DFT results

low-density a-InGaZnO4 (ρ = 5.24 g/cm³), O atom (bonded to 1 In, 1 Ga and 2 Zn; 2.98 Å from the defect) at an O vacancy holding one H (charge +1; as H on metal; the missing O was bonded to 1 In, 1 Ga and 1 Zn; nearest metals Zn at 1.9 Å, In at 2.2 Å, Zn at 2.7 Å, Ga at 2.9 Å and In at 3.2 Å) / DFT (r2SCAN) (remark: not checked against measurements; a learned potential made the glass; without the cell's charged background, about 0.2 eV higher per unit of positive charge; with the core hole its sign may differ) / initial-state contribution to the O 1s binding energy shift from the average over O atoms in the defect-free film 0.79 eV / initial-state contribution to the O 1s binding energy shift, referenced to the same atom with no defect present 0.11 eV